Computed values

Formula, Symmetry, Case, Method, Remark, Highest zone-center phonon frequency [cm⁻¹]
Cs2NaAlBr6, "Fm-3m, #225", -, DFT (r2SCAN), without LO-TO splitting, 276
Ga2Al5N7, "R3m, #160", -, PET-OMat-S+D3(BJ) (machine-learned potential), without LO-TO splitting, 822
tin carbide (SnC), "P4_2/mnm, #136", "uniaxial [001] strain of +1%, laterally clamped", DFT-PBEsol, without LO-TO splitting, 672
Ta2PtCu3, "R-3m, #166", -, hybrid DFT (HSE06), without LO-TO splitting, 344
In3BN3P, "P3m1, #156", +2% (11-20) biaxial strain, DFT-PBEsol, doubtful: the smearing may have much effect on the result; without LO-TO splitting, 856
Zr2InN, P63/mmc, +0.75% uniaxial strain along [0001], PET-OMat-S (machine-learned potential), without LO-TO splitting, 500
LaAgPt2Zn2, "Cccm, #66", -, DFT (r2SCAN), without LO-TO splitting, 259
CsKTl2Pb2, "P4mm, #99", -, DFT-PBEsol, without LO-TO splitting, 98
TaAu2, P6/mmm, -, hybrid DFT (HSE06), without LO-TO splitting, 174
Co2PtNi, "I4/mmm, #139", -1% (100) biaxial strain, DFT-PBEsol, without LO-TO splitting, 262
In4Al3N7, "R3m, #160", -, DFT-PBEsol, without LO-TO splitting, 801
CoPdAs, F-43m, -, hybrid DFT (HSE06), "doubtful: a missing or small moment may come from starting with too little spin, or none; without LO-TO splitting", 239
Y2OSeF2, "R-3m, #166", -, SevenNet-l3i5 (machine-learned potential), without LO-TO splitting, 488
Na2LiRhCl6, "R3, #146", uniaxial [0001] strain of -0.8%, DFT-PBEsol, without LO-TO splitting, 331
Mg3Pd6Ag2Au, "C2/m, #12", "(001)-plane biaxial strain: +1.6%, cell clamped out of plane", DFT-PBEsol, without LO-TO splitting, 245
Mg5SSe4, "I4/mmm, #139", -0.75% (001) biaxial strain, DFT-PBEsol, without LO-TO splitting, 312
IrNiSi2, "Pmm2, #25", -, hybrid DFT (HSE06), without LO-TO splitting, 409
K2CaCl4, C2/m, -, DFT-PBEsol, without LO-TO splitting, 251
Ag2Ga2SeTe3, C2, -, DFT (r2SCAN), without LO-TO splitting, 220
cubic rubidium magnesium chloride, -, "(110)-plane biaxial strain: +1%, cell clamped out of plane", hybrid DFT (HSE06), without LO-TO splitting, 237
La3Sb2S, "P-3m1, #164", -, DFT-PBEsol, without LO-TO splitting, 214
ScZrP2, "P4/mmm, #123", -, SevenNet-0 (machine-learned potential), without LO-TO splitting, 310
MnNi3Ga2, "P-3m1, #164", -0.75% (0001) biaxial strain, DFT-PBEsol, without LO-TO splitting, 261
CoPt2Ni, "P2/m, #10", +1.2% (001) biaxial strain, SevenNet-l3i5 (machine-learned potential), without LO-TO splitting, 257